| Crystal | System | Functional | Remark | Log10 of the equilibrium fractional coverage by the intact molecule, ignoring reactions (250 °C) |
|---|---|---|---|---|
| amorphous SiO2 with 4.1 OH per nm² | methoxo(methyl)bis(methylcyclopentadienyl)hafnium adsorbed on a full inhibitor layer of acetic acid (bound by AcOH + OH* → C2H3O2* + H2O; 3.4 per nm²), less one molecule per cell,, 1.45 nm² cell, gas at 10 Pa | transition-state theory on HSE06-D3(BJ)//r²SCAN+rVV10 | not checked against measurements; one patch of a glass that a learned potential made; the slab has a lower form; with estimated vibrations | -5.1 |